Calculated properties

Task: estimate the HLE17 result for the (001) surface plane of tetragonal Hf2O6Ti (space group #136) (18.7 Å slab).
Answer: computed band-gap energy 2.6 eV

Q: What does HSE06 give for the (100) surface of Hf4NbC5 (space group I4/m) (10.8 Å film)?
A: The computed band-gap energy is 0.0 eV.